Relaxed structures from a DFT study of these cases:
- dicobalt hexacarbonyl tert-butylacetylene adsorbed on bare Cu(111)
- the reaction CCTBA → Co2(CO)6* + C6H10* (CCTBA = dicobalt hexacarbonyl tert-butylacetylene) on bare Cu(111)
- the reaction CCTBA → C12H9Co2O6* + H* (by C-H scission; CCTBA = dicobalt hexacarbonyl tert-butylacetylene) on bare Cu(111)

They can include metastable forms and reference structures, such as a clean host or a free molecule. Learned potentials proposed many of the starting structures, and made any amorphous part.

A slab (C12Co2Cu108H10O6), relaxed in r2SCAN+rVV10 with the first 54 atoms held:
138
Lattice="13.0813 0 0 -6.5407 11.3288 0 0 0 30" pbc="T T F"
Cu 2.907 0 6
Cu 7.267 0 6
Cu 11.628 0 6
Cu 0.727 1.259 6
Cu 5.087 1.259 6
Cu 9.448 1.259 6
Cu -1.454 2.518 6
Cu 2.907 2.518 6
Cu 7.267 2.518 6
Cu 0.727 3.776 6
Cu 5.087 3.776 6
Cu 9.448 3.776 6
Cu -1.454 5.035 6
Cu 2.907 5.035 6
Cu 7.267 5.035 6
Cu -3.634 6.294 6
Cu 0.727 6.294 6
Cu 5.087 6.294 6
Cu -1.454 7.552 6
Cu 2.907 7.552 6
Cu 7.267 7.552 6
Cu -3.634 8.811 6
Cu 0.727 8.811 6
Cu 5.087 8.811 6
Cu -5.814 10.07 6
Cu -1.454 10.07 6
Cu 2.907 10.07 6
Cu 1.454 0 8.056
Cu 5.814 0 8.056
Cu 10.174 0 8.056
Cu -0.727 1.259 8.056
Cu 3.634 1.259 8.056
Cu 7.994 1.259 8.056
Cu 1.454 2.518 8.056
Cu 5.814 2.518 8.056
Cu 10.174 2.518 8.056
Cu -0.727 3.776 8.056
Cu 3.634 3.776 8.056
Cu 7.994 3.776 8.056
Cu -2.907 5.035 8.056
Cu 1.454 5.035 8.056
Cu 5.814 5.035 8.056
Cu -0.727 6.294 8.056
Cu 3.634 6.294 8.056
Cu 7.994 6.294 8.056
Cu -2.907 7.552 8.056
Cu 1.454 7.552 8.056
Cu 5.814 7.552 8.056
Cu -5.087 8.811 8.056
Cu -0.727 8.811 8.056
Cu 3.634 8.811 8.056
Cu -2.907 10.07 8.056
Cu 1.454 10.07 8.056
Cu 5.814 10.07 8.056
Cu 8.719 0.017 10.087
Cu 2.174 1.255 10.088
Cu 6.551 1.28 10.116
Cu 10.901 1.267 10.088
Cu 0.001 2.515 10.089
Cu 4.361 2.514 10.084
Cu 8.713 2.541 10.132
Cu 2.178 3.769 10.086
Cu 6.551 3.781 10.103
Cu 10.881 3.774 10.119
Cu -0.003 5.03 10.088
Cu 4.37 5.037 10.1
Cu 8.72 5.043 10.137
Cu -2.212 6.286 10.114
Cu 2.181 6.287 10.086
Cu 6.547 6.301 10.115
Cu -0.003 7.548 10.088
Cu 4.368 7.548 10.105
Cu -2.189 8.805 10.087
Cu 2.185 8.813 10.08
Cu 6.546 8.797 10.137
Cu -4.359 10.054 10.101
Cu 0.003 10.069 10.084
Cu 4.364 10.073 10.085
Cu -6.526 11.304 10.117
Cu -2.182 11.321 10.086
Cu 8.69 7.539 10.153
Cu 2.905 0.021 12.101
Cu 11.636 0.011 12.117
Cu 0.732 1.249 12.133
Cu 5.06 1.249 12.112
Cu 9.471 1.249 12.109
Cu -1.426 2.503 12.115
Cu 2.892 2.513 12.13
Cu 5.046 3.736 12.098
Cu 0.731 3.768 12.124
Cu -1.423 5.043 12.118
Cu 2.89 5.024 12.117
Cu 7.258 5.047 12.128
Cu 0.736 6.281 12.128
Cu -1.416 7.527 12.097
Cu 2.883 7.542 12.103
Cu -3.597 8.827 12.146
Cu 0.74 8.799 12.111
Cu 5.028 8.847 12.115
Cu -1.421 10.085 12.092
Cu 2.885 10.08 12.104
Cu 0.733 11.31 12.11
Cu 7.245 2.495 12.224
Cu 9.492 3.805 12.237
Cu -3.633 6.342 12.25
Cu 5.057 6.278 12.155
Cu -5.799 10.05 12.206
Cu 7.161 7.563 12.299
C 6.631 5.661 13.904
C -2.956 8.798 14.129
H 4.316 8.753 14.111
Co 7.925 3.921 14.209
H 5.691 5.193 14.22
C 7.328 2.24 14.296
C 6.718 7.014 14.317
Co -4.604 8.129 14.289
C 9.695 3.893 14.377
H 3.926 6.369 14.49
O -1.939 9.197 14.547
H 5.757 9.62 14.685
O 7.083 1.251 14.863
O 10.707 3.813 14.941
C 5.02 8.867 14.957
C -5.092 9.668 15.034
C 5.618 7.508 15.323
C 4.421 6.548 15.454
C -4.024 7.028 15.514
O -5.18 10.651 15.62
H 4.424 9.263 15.783
C 7.583 4.164 15.891
H 4.698 5.585 15.886
H 3.68 7.003 16.114
O -3.597 6.419 16.384
C 6.233 7.6 16.737
H 6.985 8.38 16.82
O 7.349 4.253 17.008
H 6.685 6.654 17.033
H 5.436 7.826 17.448

A slab (C12Co2Cu108H10O6), relaxed in r2SCAN+rVV10 with the first 54 atoms held:
138
Lattice="13.0813 0 0 -6.5407 11.3288 0 0 0 30" pbc="T T F"
Cu 2.907 0 6
Cu 7.267 0 6
Cu 11.628 0 6
Cu 0.727 1.259 6
Cu 5.087 1.259 6
Cu 9.448 1.259 6
Cu -1.454 2.518 6
Cu 2.907 2.518 6
Cu 7.267 2.518 6
Cu 0.727 3.776 6
Cu 5.087 3.776 6
Cu 9.448 3.776 6
Cu -1.454 5.035 6
Cu 2.907 5.035 6
Cu 7.267 5.035 6
Cu -3.634 6.294 6
Cu 0.727 6.294 6
Cu 5.087 6.294 6
Cu -1.454 7.552 6
Cu 2.907 7.552 6
Cu 7.267 7.552 6
Cu -3.634 8.811 6
Cu 0.727 8.811 6
Cu 5.087 8.811 6
Cu -5.814 10.07 6
Cu -1.454 10.07 6
Cu 2.907 10.07 6
Cu 1.454 0 8.056
Cu 5.814 0 8.056
Cu 10.174 0 8.056
Cu -0.727 1.259 8.056
Cu 3.634 1.259 8.056
Cu 7.994 1.259 8.056
Cu 1.454 2.518 8.056
Cu 5.814 2.518 8.056
Cu 10.174 2.518 8.056
Cu -0.727 3.776 8.056
Cu 3.634 3.776 8.056
Cu 7.994 3.776 8.056
Cu -2.907 5.035 8.056
Cu 1.454 5.035 8.056
Cu 5.814 5.035 8.056
Cu -0.727 6.294 8.056
Cu 3.634 6.294 8.056
Cu 7.994 6.294 8.056
Cu -2.907 7.552 8.056
Cu 1.454 7.552 8.056
Cu 5.814 7.552 8.056
Cu -5.087 8.811 8.056
Cu -0.727 8.811 8.056
Cu 3.634 8.811 8.056
Cu -2.907 10.07 8.056
Cu 1.454 10.07 8.056
Cu 5.814 10.07 8.056
Cu 8.733 0.022 10.107
Cu 13.064 0.005 10.112
Cu 2.179 1.256 10.088
Cu 6.552 1.276 10.112
Cu -0.018 2.515 10.11
Cu 4.365 2.514 10.089
Cu 2.183 3.773 10.088
Cu 6.553 3.763 10.112
Cu 10.886 3.753 10.144
Cu 0.001 5.028 10.086
Cu 4.361 5.036 10.086
Cu 8.727 5.018 10.111
Cu -2.187 6.292 10.087
Cu 2.179 6.292 10.09
Cu 6.539 6.292 10.088
Cu -0.004 7.546 10.088
Cu 4.353 7.553 10.086
Cu 8.717 7.553 10.089
Cu -2.181 8.81 10.09
Cu 2.176 8.813 10.085
Cu 6.536 8.814 10.088
Cu -4.36 10.071 10.087
Cu 0.003 10.066 10.085
Cu 4.37 10.088 10.111
Cu -2.177 11.323 10.086
Cu 10.896 1.256 10.179
Cu 8.72 2.511 10.181
Cu 5.054 1.239 12.113
Cu 0.773 1.252 12.11
Cu 2.903 2.519 12.119
Cu 0.763 3.802 12.109
Cu 5.048 3.793 12.108
Cu 2.906 5.046 12.126
Cu -1.427 5.08 12.089
Cu 7.237 5.072 12.109
Cu -3.628 6.337 12.111
Cu 0.736 6.309 12.123
Cu 5.077 6.297 12.124
Cu 2.903 7.544 12.132
Cu -1.444 7.568 12.124
Cu 7.27 7.551 12.119
Cu -3.624 8.817 12.126
Cu 0.72 8.8 12.127
Cu 5.087 8.772 12.112
Cu -5.782 10.046 12.108
Cu 2.904 10.015 12.084
Cu -1.459 10.062 12.133
Cu -3.626 11.322 12.124
Cu 0.679 11.295 12.082
Cu 9.472 1.299 12.249
Cu -1.396 2.538 12.233
Cu 9.434 3.835 12.238
Cu 7.194 2.525 12.269
Cu 5.128 11.27 12.263
H 1.965 11.05 13.801
C 9.075 0.652 14.044
C 6.726 2.678 14.199
C -1.058 2.77 14.176
C 9.396 4.273 14.183
C 5.498 10.948 14.187
Co 11.045 1.202 14.506
Co 8.588 2.623 14.512
O -0.475 3.618 14.733
O 9.788 5.235 14.724
O 5.742 2.775 14.821
O 6.068 10.149 14.82
C 9.266 0.925 15.354
H 2.359 9.553 15.429
H 0.319 11.122 15.544
C 11.761 1.293 16.078
C 8.314 3.23 16.108
H 3.834 9.955 16.325
C 2.744 9.996 16.351
C 7.245 0.108 16.518
C 8.783 0.109 16.545
H 6.835 1.092 16.746
O -0.771 1.378 17.076
O 8.098 3.696 17.129
H 2.403 9.383 17.187
H 0.335 10.737 17.27
C 9.261 0.606 17.91
H 9.1 1.673 18.05
H 10.316 0.391 18.07
H 8.703 0.083 18.689

A slab (C12Co2Cu108H10O6), relaxed in r2SCAN+rVV10 with the first 54 atoms held:
138
Lattice="13.0813 0 0 -6.5407 11.3288 0 0 0 30" pbc="T T F"
Cu 2.907 0 6
Cu 7.267 0 6
Cu 11.628 0 6
Cu 0.727 1.259 6
Cu 5.087 1.259 6
Cu 9.448 1.259 6
Cu -1.454 2.518 6
Cu 2.907 2.518 6
Cu 7.267 2.518 6
Cu 0.727 3.776 6
Cu 5.087 3.776 6
Cu 9.448 3.776 6
Cu -1.454 5.035 6
Cu 2.907 5.035 6
Cu 7.267 5.035 6
Cu -3.634 6.294 6
Cu 0.727 6.294 6
Cu 5.087 6.294 6
Cu -1.454 7.552 6
Cu 2.907 7.552 6
Cu 7.267 7.552 6
Cu -3.634 8.811 6
Cu 0.727 8.811 6
Cu 5.087 8.811 6
Cu -5.814 10.07 6
Cu -1.454 10.07 6
Cu 2.907 10.07 6
Cu 1.454 0 8.056
Cu 5.814 0 8.056
Cu 10.174 0 8.056
Cu -0.727 1.259 8.056
Cu 3.634 1.259 8.056
Cu 7.994 1.259 8.056
Cu 1.454 2.518 8.056
Cu 5.814 2.518 8.056
Cu 10.174 2.518 8.056
Cu -0.727 3.776 8.056
Cu 3.634 3.776 8.056
Cu 7.994 3.776 8.056
Cu -2.907 5.035 8.056
Cu 1.454 5.035 8.056
Cu 5.814 5.035 8.056
Cu -0.727 6.294 8.056
Cu 3.634 6.294 8.056
Cu 7.994 6.294 8.056
Cu -2.907 7.552 8.056
Cu 1.454 7.552 8.056
Cu 5.814 7.552 8.056
Cu -5.087 8.811 8.056
Cu -0.727 8.811 8.056
Cu 3.634 8.811 8.056
Cu -2.907 10.07 8.056
Cu 1.454 10.07 8.056
Cu 5.814 10.07 8.056
Cu 4.365 -0.001 10.096
Cu 8.722 -0.001 10.1
Cu 13.078 0.002 10.095
Cu 2.178 1.262 10.094
Cu 6.542 1.258 10.102
Cu 10.899 1.259 10.1
Cu -0.003 2.521 10.098
Cu 4.361 2.516 10.102
Cu 8.72 2.516 10.1
Cu 2.179 3.777 10.1
Cu 6.539 3.774 10.101
Cu 10.899 3.777 10.1
Cu -0.001 5.036 10.1
Cu 4.359 5.033 10.1
Cu 8.719 5.033 10.102
Cu -2.181 6.293 10.104
Cu 2.18 6.292 10.1
Cu 6.538 6.288 10.099
Cu 4.359 7.55 10.102
Cu 8.718 7.546 10.096
Cu 0.001 7.551 10.102
Cu -2.176 8.809 10.096
Cu 2.181 8.81 10.101
Cu 6.537 8.806 10.096
Cu -4.361 10.068 10.088
Cu 0.004 10.069 10.099
Cu 4.36 10.068 10.102
Cu 2.911 0.005 12.107
Cu 11.625 0 12.137
Cu 0.723 1.26 12.129
Cu 5.088 1.257 12.142
Cu 9.446 1.256 12.139
Cu 2.905 2.518 12.137
Cu 7.268 2.516 12.138
Cu 11.625 2.517 12.139
Cu 0.725 3.776 12.139
Cu 5.086 3.775 12.139
Cu 9.446 3.772 12.139
Cu -1.454 5.032 12.139
Cu 2.906 5.033 12.139
Cu 7.264 5.032 12.139
Cu 0.726 6.291 12.139
Cu 5.086 6.29 12.139
Cu 9.446 6.289 12.143
Cu -1.453 7.55 12.143
Cu 2.904 7.549 12.138
Cu 7.265 7.547 12.131
Cu -3.63 8.8 12.109
Cu 0.727 8.81 12.139
Cu 5.084 8.808 12.142
Cu -1.452 10.068 12.132
Cu 2.905 10.068 12.139
Cu 7.257 10.067 12.108
Cu 0.727 11.326 12.139
H -4.415 10.221 14.032
H 12.715 0.519 14.882
H 1.86 1.859 14.863
C -4.395 10.2 15.121
O 5.163 1.087 15.417
O 5.314 8.585 15.434
O 9.073 6.365 15.496
O -1.189 8.053 15.489
C 4.526 0.223 15.813
C 6.378 8.741 15.827
C 1.728 1.998 15.941
C 8.662 7.367 15.862
C -1.878 8.889 15.853
C 12.667 0.711 15.959
H -0.942 1.656 16.111
H 1.145 2.909 16.095
C -4.799 10.882 16.202
H 2.711 2.142 16.394
Co -5.066 8.936 16.417
Co -2.956 10.2 16.409
H 5.544 11.245 16.427
C 0.995 0.801 16.566
C 0.896 0.987 18.079
C 7.768 8.792 18.179
C -2.703 10.352 18.169
H 0.347 1.902 18.308
H 0.371 0.15 18.543
H 1.887 1.064 18.529
O 7.61 8.714 19.306
O -2.552 10.455 19.296

A slab (C12Co2Cu108H10O6), relaxed in r2SCAN+rVV10 with the first 54 atoms held:
138
Lattice="13.0813 0 0 -6.5407 11.3288 0 0 0 30" pbc="T T F"
Cu 2.907 0 6
Cu 7.267 0 6
Cu 11.628 0 6
Cu 0.727 1.259 6
Cu 5.087 1.259 6
Cu 9.448 1.259 6
Cu -1.454 2.518 6
Cu 2.907 2.518 6
Cu 7.267 2.518 6
Cu 0.727 3.776 6
Cu 5.087 3.776 6
Cu 9.448 3.776 6
Cu -1.454 5.035 6
Cu 2.907 5.035 6
Cu 7.267 5.035 6
Cu -3.634 6.294 6
Cu 0.727 6.294 6
Cu 5.087 6.294 6
Cu -1.454 7.552 6
Cu 2.907 7.552 6
Cu 7.267 7.552 6
Cu -3.634 8.811 6
Cu 0.727 8.811 6
Cu 5.087 8.811 6
Cu -5.814 10.07 6
Cu -1.454 10.07 6
Cu 2.907 10.07 6
Cu 1.454 0 8.056
Cu 5.814 0 8.056
Cu 10.174 0 8.056
Cu -0.727 1.259 8.056
Cu 3.634 1.259 8.056
Cu 7.994 1.259 8.056
Cu 1.454 2.518 8.056
Cu 5.814 2.518 8.056
Cu 10.174 2.518 8.056
Cu -0.727 3.776 8.056
Cu 3.634 3.776 8.056
Cu 7.994 3.776 8.056
Cu -2.907 5.035 8.056
Cu 1.454 5.035 8.056
Cu 5.814 5.035 8.056
Cu -0.727 6.294 8.056
Cu 3.634 6.294 8.056
Cu 7.994 6.294 8.056
Cu -2.907 7.552 8.056
Cu 1.454 7.552 8.056
Cu 5.814 7.552 8.056
Cu -5.087 8.811 8.056
Cu -0.727 8.811 8.056
Cu 3.634 8.811 8.056
Cu -2.907 10.07 8.056
Cu 1.454 10.07 8.056
Cu 5.814 10.07 8.056
Cu -0.002 0.004 10.091
Cu 4.357 0.002 10.086
Cu 8.724 0 10.09
Cu 2.178 1.265 10.087
Cu 6.541 1.255 10.088
Cu 10.91 1.282 10.124
Cu -0.019 2.524 10.106
Cu 4.365 2.525 10.085
Cu 8.732 2.523 10.115
Cu 2.171 3.782 10.093
Cu 6.544 3.776 10.084
Cu -0.028 5.047 10.135
Cu 4.362 5.042 10.092
Cu 8.736 5.009 10.115
Cu -2.156 6.302 10.131
Cu 2.161 6.292 10.117
Cu 6.549 6.298 10.086
Cu -0.004 7.538 10.135
Cu -4.358 7.551 10.081
Cu 4.368 7.553 10.086
Cu -2.172 8.791 10.125
Cu 2.176 8.806 10.091
Cu 6.54 8.817 10.09
Cu -4.362 10.076 10.083
Cu -0.006 10.059 10.087
Cu 4.358 10.067 10.084
Cu -2.185 3.789 10.184
Cu 2.905 0 12.125
Cu 7.265 0.001 12.102
Cu 0.751 1.219 12.11
Cu 9.45 1.21 12.12
Cu 5.079 1.259 12.121
Cu 2.918 2.504 12.105
Cu 7.219 2.51 12.108
Cu 0.733 3.761 12.095
Cu 5.079 3.771 12.125
Cu 2.946 5.023 12.118
Cu 7.222 5.034 12.112
Cu 5.088 6.298 12.125
Cu 9.402 6.326 12.054
Cu 2.932 7.566 12.11
Cu 7.247 7.558 12.124
Cu -3.662 8.842 12.113
Cu 0.764 8.83 12.116
Cu 5.091 8.806 12.129
Cu -1.468 10.108 12.111
Cu 2.917 10.063 12.127
Cu 7.263 10.059 12.128
Cu 5.092 11.292 12.115
Cu 0.762 6.269 12.238
Cu -1.421 2.485 12.253
Cu 9.375 3.698 12.289
Cu -1.495 5.051 12.271
Cu -1.433 7.643 12.296
H 9.462 6.221 13.714
C -2.601 5.687 13.816
C -0.715 2.665 14.138
C 9.245 2.879 14.118
C 0.987 5.555 14.1
C -0.737 8.159 14.113
Co 10.909 3.746 14.467
Co -0.678 6.283 14.455
O 0.183 2.109 14.649
O 1.909 5.036 14.61
O 8.484 2.233 14.732
O -0.536 9.13 14.738
H -3.985 7.822 15.053
H 8.002 5.438 15.184
C -2.39 5.596 15.171
C -3.543 7.626 16.035
C 10.933 3.115 16.077
C -0.07 6.539 16.055
H -2.618 8.197 16.115
C 8.432 5.389 16.189
C -3.303 6.126 16.277
H 8.527 4.339 16.468
H -4.237 8.003 16.789
H 7.723 5.856 16.876
O 10.956 2.636 17.114
O 0.414 6.712 17.076
C -2.74 5.957 17.689
H -2.43 4.935 17.897
H -1.896 6.619 17.869
H -3.517 6.22 18.41

A slab (C12Co2Cu108H10O6), relaxed in r2SCAN+rVV10 with the first 54 atoms held:
138
Lattice="13.0813 0 0 -6.5407 11.3288 0 0 0 30" pbc="T T F"
Cu 2.907 0 6
Cu 7.267 0 6
Cu 11.628 0 6
Cu 0.727 1.259 6
Cu 5.087 1.259 6
Cu 9.448 1.259 6
Cu -1.454 2.518 6
Cu 2.907 2.518 6
Cu 7.267 2.518 6
Cu 0.727 3.776 6
Cu 5.087 3.776 6
Cu 9.448 3.776 6
Cu -1.454 5.035 6
Cu 2.907 5.035 6
Cu 7.267 5.035 6
Cu -3.634 6.294 6
Cu 0.727 6.294 6
Cu 5.087 6.294 6
Cu -1.454 7.552 6
Cu 2.907 7.552 6
Cu 7.267 7.552 6
Cu -3.634 8.811 6
Cu 0.727 8.811 6
Cu 5.087 8.811 6
Cu -5.814 10.07 6
Cu -1.454 10.07 6
Cu 2.907 10.07 6
Cu 1.454 0 8.056
Cu 5.814 0 8.056
Cu 10.174 0 8.056
Cu -0.727 1.259 8.056
Cu 3.634 1.259 8.056
Cu 7.994 1.259 8.056
Cu 1.454 2.518 8.056
Cu 5.814 2.518 8.056
Cu 10.174 2.518 8.056
Cu -0.727 3.776 8.056
Cu 3.634 3.776 8.056
Cu 7.994 3.776 8.056
Cu -2.907 5.035 8.056
Cu 1.454 5.035 8.056
Cu 5.814 5.035 8.056
Cu -0.727 6.294 8.056
Cu 3.634 6.294 8.056
Cu 7.994 6.294 8.056
Cu -2.907 7.552 8.056
Cu 1.454 7.552 8.056
Cu 5.814 7.552 8.056
Cu -5.087 8.811 8.056
Cu -0.727 8.811 8.056
Cu 3.634 8.811 8.056
Cu -2.907 10.07 8.056
Cu 1.454 10.07 8.056
Cu 5.814 10.07 8.056
Cu 2.181 1.257 10.1
Cu 6.539 1.256 10.102
Cu 10.899 1.254 10.094
Cu 0.004 2.516 10.096
Cu 4.362 2.516 10.1
Cu 8.718 2.514 10.097
Cu 2.185 3.775 10.099
Cu 6.541 3.775 10.101
Cu 10.9 3.776 10.091
Cu 0.003 5.034 10.095
Cu 4.361 5.034 10.1
Cu 8.718 5.039 10.096
Cu -2.184 6.298 10.097
Cu 2.181 6.292 10.101
Cu 6.539 6.294 10.101
Cu -0.002 7.552 10.101
Cu 4.359 7.551 10.101
Cu 8.717 7.555 10.101
Cu -2.182 8.811 10.102
Cu 2.178 8.807 10.099
Cu 6.538 8.81 10.101
Cu -4.362 10.07 10.1
Cu -0.002 10.067 10.1
Cu 4.358 10.067 10.1
Cu -2.181 11.327 10.1
Cu 2.177 11.323 10.098
Cu 6.54 11.327 10.101
Cu 0.728 1.256 12.139
Cu 5.084 1.256 12.138
Cu 9.444 1.253 12.126
Cu 2.907 2.514 12.138
Cu 7.264 2.514 12.142
Cu 11.63 2.509 12.108
Cu 0.73 3.775 12.128
Cu 5.087 3.774 12.136
Cu 9.436 3.777 12.116
Cu -1.449 5.045 12.112
Cu 2.908 5.034 12.14
Cu 7.263 5.034 12.137
Cu 0.728 6.293 12.137
Cu 5.085 6.293 12.139
Cu 9.445 6.293 12.136
Cu -1.455 7.553 12.143
Cu 2.906 7.551 12.14
Cu 7.264 7.551 12.14
Cu -3.636 8.811 12.139
Cu 0.726 8.809 12.139
Cu 5.085 8.809 12.141
Cu -1.455 10.069 12.138
Cu 2.904 10.065 12.137
Cu 7.266 10.066 12.137
Cu -3.635 11.326 12.138
Cu 0.725 11.324 12.138
Cu 5.085 11.323 12.136
H -1.984 3.586 14.024
H 10.627 0.628 14.754
H 0.04 1.335 14.865
C -1.99 3.574 15.114
O 7.577 2.234 15.404
O 1.699 4.221 15.482
O 8.577 6.484 15.546
O -1.324 7.355 15.547
C 10.685 0.426 15.83
C 8.429 2.885 15.802
C 0.005 1.109 15.937
C 0.627 4.344 15.861
C 9.016 5.485 15.889
C -1.206 6.276 15.904
H 4.465 10.719 15.962
H 0.266 0.056 16.069
C 11.299 2.782 16.176
H 9.685 0.53 16.254
H 0.76 1.713 16.442
Co 9.702 3.922 16.411
Co -1.01 4.582 16.437
C 11.686 1.373 16.51
C 11.689 1.125 18.017
H 11.98 0.094 18.226
C 9.419 3.808 18.169
C -0.745 4.627 18.201
H 10.698 1.291 18.443
H -0.686 1.787 18.522
O 9.243 3.726 19.294
O -0.577 4.642 19.33

A slab (C12Co2Cu108H10O6), relaxed in r2SCAN+rVV10 with the first 54 atoms held:
138
Lattice="13.0813 0 0 -6.5407 11.3288 0 0 0 30" pbc="T T F"
Cu 2.907 0 6
Cu 7.267 0 6
Cu 11.628 0 6
Cu 0.727 1.259 6
Cu 5.087 1.259 6
Cu 9.448 1.259 6
Cu -1.454 2.518 6
Cu 2.907 2.518 6
Cu 7.267 2.518 6
Cu 0.727 3.776 6
Cu 5.087 3.776 6
Cu 9.448 3.776 6
Cu -1.454 5.035 6
Cu 2.907 5.035 6
Cu 7.267 5.035 6
Cu -3.634 6.294 6
Cu 0.727 6.294 6
Cu 5.087 6.294 6
Cu -1.454 7.552 6
Cu 2.907 7.552 6
Cu 7.267 7.552 6
Cu -3.634 8.811 6
Cu 0.727 8.811 6
Cu 5.087 8.811 6
Cu -5.814 10.07 6
Cu -1.454 10.07 6
Cu 2.907 10.07 6
Cu 1.454 0 8.056
Cu 5.814 0 8.056
Cu 10.174 0 8.056
Cu -0.727 1.259 8.056
Cu 3.634 1.259 8.056
Cu 7.994 1.259 8.056
Cu 1.454 2.518 8.056
Cu 5.814 2.518 8.056
Cu 10.174 2.518 8.056
Cu -0.727 3.776 8.056
Cu 3.634 3.776 8.056
Cu 7.994 3.776 8.056
Cu -2.907 5.035 8.056
Cu 1.454 5.035 8.056
Cu 5.814 5.035 8.056
Cu -0.727 6.294 8.056
Cu 3.634 6.294 8.056
Cu 7.994 6.294 8.056
Cu -2.907 7.552 8.056
Cu 1.454 7.552 8.056
Cu 5.814 7.552 8.056
Cu -5.087 8.811 8.056
Cu -0.727 8.811 8.056
Cu 3.634 8.811 8.056
Cu -2.907 10.07 8.056
Cu 1.454 10.07 8.056
Cu 5.814 10.07 8.056
Cu 0.001 -0.001 10.088
Cu 8.731 0.027 10.117
Cu 2.185 1.253 10.085
Cu 6.544 1.266 10.109
Cu 10.885 1.259 10.109
Cu -0.003 2.516 10.093
Cu 4.362 2.506 10.085
Cu 2.19 3.775 10.078
Cu 6.552 3.776 10.131
Cu 10.874 3.774 10.137
Cu -0.002 5.033 10.093
Cu 4.362 5.043 10.082
Cu -2.198 6.29 10.109
Cu 2.185 6.298 10.085
Cu 6.544 6.285 10.11
Cu 0 7.55 10.089
Cu 8.729 7.525 10.116
Cu 4.359 7.559 10.092
Cu -2.188 8.808 10.08
Cu 2.176 8.818 10.088
Cu 6.54 8.807 10.091
Cu -4.365 10.061 10.088
Cu -0.001 10.071 10.091
Cu 4.353 10.07 10.08
Cu -2.181 11.32 10.095
Cu 8.713 2.531 10.164
Cu 8.71 5.02 10.16
Cu 0.746 1.235 12.11
Cu 5.033 1.238 12.115
Cu -1.406 2.49 12.113
Cu 2.879 2.51 12.119
Cu 0.748 3.772 12.104
Cu 5.013 3.776 12.081
Cu 2.879 5.038 12.118
Cu -1.402 5.054 12.112
Cu 0.747 6.313 12.109
Cu 5.03 6.312 12.11
Cu -1.437 7.596 12.1
Cu 2.894 7.564 12.125
Cu 7.284 7.582 12.111
Cu -3.623 8.818 12.131
Cu 0.732 8.814 12.133
Cu 5.089 8.809 12.117
Cu -5.809 10.063 12.132
Cu -1.452 10.065 12.117
Cu 2.919 10.057 12.13
Cu -3.646 11.311 12.125
Cu 0.75 11.293 12.106
Cu 5.103 11.279 12.1
Cu 7.202 2.505 12.213
Cu 7.186 5.05 12.222
Cu 9.472 1.249 12.262
Cu 9.447 3.781 12.319
Cu -3.619 6.304 12.252
C -2.812 5.24 13.793
C 10.264 2.203 13.86
C 6.704 1.905 14.065
C 6.7 5.593 14.112
O 11.317 2.198 14.419
Co 8.454 5.088 14.428
O -1.76 5.259 14.37
O 5.729 1.393 14.475
Co 8.447 2.418 14.455
O 5.732 6.08 14.56
C 8.749 6.548 15.348
C 8.674 0.977 15.42
C 9.116 3.771 15.695
C 7.798 3.761 15.826
H 5.023 4.231 15.795
O -4.113 7.481 15.969
O 8.846 0.049 16.061
H 10.054 3.78 16.233
H 5.139 2.559 16.351
C 5.346 3.593 16.615
C 6.819 3.797 16.977
H 6.63 5.972 17.03
H 7.123 1.703 17.508
H 4.737 3.84 17.487
C 6.988 5.162 17.666
H 8.03 5.351 17.927
C 7.239 2.689 17.958
H 8.275 2.81 18.279
H 6.396 5.17 18.583
H 6.596 2.73 18.84
